Crystal & Method & Remark & Result \\
\hline
cubic SrF$_2$(110)/cubic Pr$_2$O$_3$(110) interface & r2SCAN+rVV10 & - & work of separation 1.74 J/m²; shortest distance across 2.39 Å; interface dipole -0.0607 eV \\
hexagonal AlN(10$\bar{1}$0)/tetragonal TeO$_2$(100) interface, lattice match 2 & r2SCAN+rVV10 & - & work of separation 2.02 J/m²; shortest distance across 1.78 Å; interface dipole 0.379 eV \\
monoclinic ScTaO$_4$(110)/orthorhombic Y$_3$TaO$_7$(100) interface & r2SCAN+rVV10 & - & work of separation 1.78 J/m²; shortest distance across 1.92 Å; interface dipole 1.35 eV \\
cubic HoHg(110)/cubic NaCl(100) interface & r2SCAN+rVV10 & this method failed a lab check: work of separation & work of separation 0.432 J/m² \\
Pm-3m SrTiO3(110) on P21/c LaTaO4(100) & r2SCAN+rVV10 & - & work of separation 1.25 J/m²; shortest distance across 2.37 Å; interface dipole 0.165 eV \\
hexagonal LaSeF(10$\bar{1}$0)/tetragonal AcOCl(001) interface & r2SCAN+rVV10 & - & work of separation 0.716 J/m²; shortest distance across 2.53 Å; interface dipole 0.0545 eV \\
trigonal MgCl$_2$(0001)/cubic CdSe(110) interface & r2SCAN+rVV10 & - & work of separation 0.145 J/m²; shortest distance across 3.45 Å; interface dipole -0.0984 eV \\
cubic Fe(110)/cubic ZnAl$_2$O$_4$(110) interface, lattice match 2 & r2SCAN+rVV10 & this method failed a lab check: work of separation & work of separation 1.83 J/m² \\